First-principles data

amorphous B40Mo37W13N10; r²SCAN (remark: a learned potential made the glass; this method failed its lab check); total thermal conductivity at 300 K: 4.71 W/(m K); electronic thermal conductivity at 300 K: 4.13 W/(m K); vibrational thermal conductivity at 300 K: 0.58 W/(m K)
amorphous La88Si12 oxynitride with 18% N; r²SCAN+rVV10 (remark: a learned potential made the glass); electronic dielectric constant: 4.61; static dielectric constant: 26.7